Computed values

Calculations on GaBa2SiP [P21/m, no. 11] with r2SCAN+rVV10 yield a field gradient Vzz (P) of -4.90 ×10²¹ V/m² and a field gradient's asymmetry (P) of 0.84.
With r²SCAN, we obtain for ScMgZn6 [Amm2] a field gradient Vzz (Sc) of -0.40 ×10²¹ V/m², a field gradient's asymmetry (Sc) of 0.16, a quadrupole coupling size (Sc) of 2.14 MHz, a highest NQR line (Sc) of 0.456 MHz, a field gradient Vzz (Mg) of 0.74 ×10²¹ V/m² and a field gradient's asymmetry (Mg) of 0.56.
Calculations on Ba2Cd3Bi4 [Cmce] with r2SCAN+rVV10 yield a field gradient Vzz (Ba) of 1.32 ×10²¹ V/m², a field gradient's asymmetry (Ba) of 0.96, a quadrupole coupling size (Ba) of 7.51 MHz and a highest NQR line (Ba) of 4.30 MHz.
With r2SCAN+rVV10, we obtain for C9H4FeN2O4 [P21/c, no. 14] a field gradient Vzz (Fe) of 19.8 ×10²¹ V/m² and a field gradient's asymmetry (Fe) of 0.30.
With r²SCAN, we obtain for Hf2FeCo2IrAl2 [P-4m2] a field gradient Vzz (Al) of 0.06 ×10²¹ V/m², a field gradient's asymmetry (Al) of 0.81, a quadrupole coupling size (Al) of 0.225 MHz and a highest NQR line (Al) of 0.061 MHz.
With r2SCAN+rVV10, we obtain for AgRb3Cs4Cl8 [C2/m, no. 12] a field gradient Vzz (Ag) of 4.84 ×10²¹ V/m² and a field gradient's asymmetry (Ag) of 0.11.
Calculations on Ca3Al3SbSi2O14 [P321] with r²SCAN yield a field gradient Vzz (Ca) of -1.61 ×10²¹ V/m², a field gradient's asymmetry (Ca) of 0.50, a quadrupole coupling size (Ca) of 1.59 MHz, a highest NQR line (Ca) of 0.331 MHz, a field gradient Vzz (Al) of -2.10 ×10²¹ V/m² and a field gradient's asymmetry (Al) of 0.15.
Calculations on InCu6O8Cl [Fm-3m, no. 225] with r²SCAN yield a field gradient Vzz (O) of -8.72 ×10²¹ V/m², a field gradient's asymmetry (O) of 0.06, a quadrupole coupling size (O) of 5.40 MHz and a highest NQR line (O) of 1.62 MHz.
With r²SCAN, we obtain for Rh9MoNb2 [P4/mmm, no. 123] a field gradient Vzz (Nb) of 0.05 ×10²¹ V/m², a field gradient's asymmetry (Nb) of 0.00, a quadrupole coupling size (Nb) of 0.412 MHz, a highest NQR line (Nb) of 0.069 MHz, a field gradient Vzz (Mo) of 0.28 ×10²¹ V/m² and a field gradient's asymmetry (Mo) of 0.00.
Calculations on AgHgPS4 [Pc] with r²SCAN yield a field gradient Vzz (Ag) of 4.02 ×10²¹ V/m², a field gradient's asymmetry (Ag) of 0.21, a field gradient Vzz (P) of -0.33 ×10²¹ V/m² and a field gradient's asymmetry (P) of 0.36.
Calculations on Sc3Co2Zn9 [Immm] with r²SCAN yield a field gradient Vzz (Co) of -1.89 ×10²¹ V/m², a field gradient's asymmetry (Co) of 0.73, a quadrupole coupling size (Co) of 19.2 MHz and a highest NQR line (Co) of 3.88 MHz.
Calculations on MnTl2GeTe4 [I-42m, no. 121] with r2SCAN+rVV10 yield a field gradient Vzz (Ge) of 0.86 ×10²¹ V/m², a field gradient's asymmetry (Ge) of 0.01, a quadrupole coupling size (Ge) of 4.05 MHz, a highest NQR line (Ge) of 0.676 MHz, a field gradient Vzz (Te) of 46.9 ×10²¹ V/m² and a field gradient's asymmetry (Te) of 0.07.
With r²SCAN, we obtain for Fr3GeF7 [P4/mbm, no. 127] a field gradient Vzz (Ge) of -0.52 ×10²¹ V/m², a field gradient's asymmetry (Ge) of 0.91, a quadrupole coupling size (Ge) of 2.44 MHz and a highest NQR line (Ge) of 0.379 MHz.
Calculations on Rh3B2 [R-3c, no. 167] with r²SCAN yield a field gradient Vzz (Rh) of -1.06 ×10²¹ V/m², a field gradient's asymmetry (Rh) of 0.42, a field gradient Vzz (B) of 0.11 ×10²¹ V/m², a field gradient's asymmetry (B) of 0.00, a quadrupole coupling size (B) of 0.106 MHz and a highest NQR line (B) of 0.053 MHz.
Calculations on CsBiSe2O8 [R-3, no. 148] with r²SCAN yield a field gradient Vzz (Cs) of 7.30 ×10²¹ V/m², a field gradient's asymmetry (Cs) of 0.00, a quadrupole coupling size (Cs) of 0.605 MHz, a highest NQR line (Cs) of 0.130 MHz, a field gradient Vzz (Bi) of -2.81 ×10²¹ V/m² and a field gradient's asymmetry (Bi) of 0.00.
With r²SCAN, we obtain for CoFeHf2 [P4/mmm, no. 123] a field gradient Vzz (Hf) of -0.07 ×10²¹ V/m², a field gradient's asymmetry (Hf) of 0.00, a quadrupole coupling size (Hf) of 5.98 MHz, a highest NQR line (Hf) of 1.28 MHz, a field gradient Vzz (Fe) of 0.83 ×10²¹ V/m² and a field gradient's asymmetry (Fe) of 0.00.
With r²SCAN, we obtain for Zr2SbP [P63/mmc] a field gradient Vzz (Zr) of -1.93 ×10²¹ V/m², a field gradient's asymmetry (Zr) of 0.00, a quadrupole coupling size (Zr) of 8.20 MHz, a highest NQR line (Zr) of 2.46 MHz, a field gradient Vzz (Sb) of -5.01 ×10²¹ V/m² and a field gradient's asymmetry (Sb) of 0.00.
Calculations on Sn3Ni20B6 [Fm-3m, no. 225] with r²SCAN yield a field gradient Vzz (B) of 0.39 ×10²¹ V/m², a field gradient's asymmetry (B) of 0.00, a quadrupole coupling size (B) of 0.382 MHz and a highest NQR line (B) of 0.191 MHz.
With r2SCAN+rVV10, we obtain for C18H12F4N2S2 [P21/c] a field gradient Vzz (N) of -8.40 ×10²¹ V/m², a field gradient's asymmetry (N) of 0.07, a quadrupole coupling size (N) of 4.15 MHz, a highest NQR line (N) of 3.18 MHz, a field gradient Vzz (S) of 15.8 ×10²¹ V/m² and a field gradient's asymmetry (S) of 0.49.
Calculations on BaYAgS3 [P21/m] with r2SCAN+rVV10 yield a field gradient Vzz (Y) of 2.79 ×10²¹ V/m² and a field gradient's asymmetry (Y) of 0.79.
Calculations on RuY7Br12 [R-3, no. 148] with r2SCAN+rVV10 yield a field gradient Vzz (Ru) of -2.13 ×10²¹ V/m², a field gradient's asymmetry (Ru) of 0.00, a quadrupole coupling size (Ru) of 23.7 MHz and a highest NQR line (Ru) of 7.11 MHz.
With r2SCAN+rVV10, we obtain for Y8CTe3Se3 [R-3m] a field gradient Vzz (C) of 0.01 ×10²¹ V/m², a field gradient Vzz (Te) of 5.54 ×10²¹ V/m², a field gradient's asymmetry (Te) of 0.00, a field gradient Vzz (Se) of 2.03 ×10²¹ V/m² and a field gradient's asymmetry (Se) of 0.58.
With r²SCAN, we obtain for Rb2PbCdF6 [Fm-3m] a field gradient Vzz (Rb) of 0.00 ×10²¹ V/m², a field gradient Vzz (Pb) of 0.00 ×10²¹ V/m², a field gradient Vzz (Cd) of 0.00 ×10²¹ V/m², a field gradient Vzz (F) of 5.52 ×10²¹ V/m² and a field gradient's asymmetry (F) of 0.00.
With r²SCAN, we obtain for Zn3Ba2Sb2O2 [I4/mmm, no. 139] a field gradient Vzz (Ba) of 0.85 ×10²¹ V/m², a field gradient's asymmetry (Ba) of 0.00, a quadrupole coupling size (Ba) of 4.87 MHz, a highest NQR line (Ba) of 2.44 MHz, a field gradient Vzz (Sb) of 5.46 ×10²¹ V/m² and a field gradient's asymmetry (Sb) of 0.00.